- CaLa4N4 (space group I4/m): AM05 calculated band gap 0.00 eV